A surface Hf atom (bonded to 4 O and 2 F, and to F of the adsorbate; 1.0 Å below the adsorbate-free surface's top heavy atom) beside intact adsorbed BF3 on monoclinic HfO2(001) after fluorination, with 7.6 F atoms/nm² in bridge sites (0.95 nm⁻² coverage) was studied in r²SCAN+rVV10 (remark: one of several forms of this termination; the surface is metastable, as it has a lower form), where its shortest Hf–O bond equals 1.93 Å, its maximum bond distance r_max(Hf–O) equals 2.28 Å, its shortest Hf–F bond equals 2.09 Å, its maximum bond distance r_max(Hf–F) equals 2.17 Å and its Hf–F(ads) bond length equals 2.22 Å.

The Zn_i defect in beta-silicon nitride (charge state +2) was studied in PBEsol (partly with r²SCAN force constants) + T-matrix (remark: not checked against measurements; the defect's scattering is probably a little low; a charged defect's resonance can depend on the cell's size; this method makes the pure crystal's conductivity far too high; rough, as an atom is too loosely held to be harmonic), where its first (lowest) phonon-scattering resonance frequency, from phase shifts, whether sharp or broad equals 1.3 THz.

The reaction O-InMe2* + O3 → O-InMe(CH2-OOOH)* (oxidant's insertion; following O-H* + InMe3 → O-InMe2* + CH4; the grafted In is bonded to one O and one OH of the surface) on hydroxylated bixbyite In2O3(111), with 3.4 bridging OH per nm² (1.78 nm² cell) was studied in transition-state theory on r²SCAN+rVV10 (remark: not checked against measurements; a higher saddle may lie on the way; a lower path may exist; one determinant describes ozone poorly), where its base-10 logarithm of the per-site rate (s⁻¹, per free site) of barrier crossing from the gas at 1 Torr and 100 °C equals 2.1, its base-10 logarithm of the per-site rate (s⁻¹, per free site) of barrier crossing from the gas at 1 Torr and 200 °C equals 1.9, its base-10 logarithm of the per-site rate (s⁻¹, per free site) of barrier crossing from the gas at 1 Torr and 300 °C equals 1.9, its base-10 logarithm of the per-site rate (s⁻¹, per free site) of barrier crossing from the gas at 1 Torr and 400 °C equals 1.9, its log k (base 10, s⁻¹) referenced to the adsorbed state, T = 100 °C equals 3.6 and its log k (base 10, s⁻¹) referenced to the adsorbed state, T = 200 °C equals 5.7.

an O vacancy with added N near the interface of amorphous HfO2 on amorphous InGa3Zn2O8 (5.8 Å into the amorphous HfO2 from interface 1) was studied in HSE06 (remark: one site in one model; a lower structure may be missing; includes a wider rearrangement of the stack; not checked against measurements), where its reaction energy for defect passivation using N2 molecules as source or sink of atoms, Fermi level at the middle of the amorphous InGa3Zn2O8 band gap (exothermic negative) equals 0.40 eV and its passivation reaction energy with NH3 as source and 3/2 H2 as by-product, E_F at mid-gap of amorphous InGa3Zn2O8 (negative if exothermic) equals 1.51 eV.

The band of the rock of CH2 bonded to C and N (mixed with the rock of CH3 bonded to C; one mode per cell) at the reacting site after the step (O)2Hf(NEtMe)2* + H2O → (O)2Hf(NEtMe)(OH)* + HNEtMe (earlier: Hf(NEtMe)4 binds at O-H and loses NEtMe as HNEtMe, then the grafted group loses NEtMe as HNEtMe to another O-H) on amorphous SiO2 slab bearing 4.1 OH per square nanometer of surface (in-plane cell area of 1.5 nm²) was studied in rev-vdW-DF2 (remark: such values missed their lab check in r2SCAN+rVV10; one small patch, and a learned potential made the glass; the product may have lower forms), where its vibrational frequency in the harmonic approximation equals 779 cm⁻¹.

Within G0W0 from r²SCAN + r²SCAN relaxation energies, Pd on Al's site in YAl3N4 (space group Cm) (an ordered alloy, on the 2a site with 4 N neighbours at a mean 1.95 Å) (remark: less sure for a partly filled d or f shell; the host's gap may be too narrow; not converged with the cell's size; not checked against measurements) is found to have a (-2/-3) defect level above the top of the valence band of 3.34 eV.

monolayer α-In2Se3-type In2SeTe2 whose planes run Se, In, Te, In, Te from the bottom (polar form = fourfold metal below, uniform switching path, fixed lattice constants) was studied in PBEsol (remark: not checked against measurements; rough, as the gap is nearly or fully closed; the gap closes away from the polar form, so it's sensitive to the k-mesh), where its E_b (polar → reversed) equals 46.80 meV per 5-atom cell and its back-switching barrier from the reversed form equals 27.56 meV per 5-atom cell.

Within BEEF-vdW on rev-vdW-DF2 geometries, an ordered monolayer of the aminosilane C12H29NSi (O-H* + R-SiMe2(NMe2) → O-SiMe2R* + HNMe2, R = octyl) on Si(111), with one OH on each top Si atom (3.13 molecules per nm², 2 per cell) (remark: not checked against measurements; includes a rearrangement of the surface) is found to have a grafting energy per molecule from the vapour onto the ungrafted surface (favourable when negative) of -0.60 eV.

Within r²SCAN+rVV10 on rescaled rev-vdW-DF2 geometries, stepped Ru(10-15) with one top-plane Ru atom replaced by Pd (remark: the same calculation in rev-vdW-DF2 missed its lab check on pure metals) is found to have a Pd_Ru defect formation energy with chemical potentials from solid Pd and solid Ru of -0.61 eV and an impurity segregation energy, E(this site) − E(same site type 3.9 Å deep) of -1.13 eV.

Within rev-vdW-DF2, an ordered monolayer of the carboxylic acid C13H10O2 (R-COOH → RCOO* + ½ H2, R = biphenyl-4-yl) on pristine Pt(111) (molecules packed at 5 per nm², 2 to a cell) (remark: this kind of calculation missed its lab check; such changes were mostly too negative) is found to have a ΔWF upon coating of -2.41 eV.

The V_O-C_Al complex in alpha-aluminum oxide (space group R-3c, #167) (net magnetization 1 μB (q = 0), 2 μB (q = -1)) was studied in HISS (remark: it has rearranged away from the named sites; one charge is never the lowest (negative U); the same atoms are lower as another defect; one vibration describes it poorly; such values missed their lab check), where its mean number of phonons emitted (Huang–Rhys factor) on relaxing in charge state 0 from the charge -1 geometry equals 22, its energy of the effective phonon mode at charge 0, 1D configuration coordinate for the 0/-1 transition equals 97 meV, its mean number of phonons emitted (Huang–Rhys factor) on relaxing in charge state -1 from the charge 0 geometry equals 68 and its energy of the effective phonon mode at charge -1, 1D configuration coordinate for the 0/-1 transition equals 59 meV.

The H_i-C_Si complex in beta-silicon carbide (3C polytype, charge 0, spin 1/2, about C3v symmetry, nucleus: C with 1 H at 1.09 Å and 3 Si at 1.85 Å, 2.74 Å from the atom with the most spin) was studied in PBEsol on HSE06 geometries, where its isotropic ¹³C hyperfine coupling constant equals 39.2 MHz, its b(¹³C) (where A∥ = a + 2b) equals 2.51 MHz and its integrated spin magnetization in the atom's Voronoi volume equals 0.023 electrons.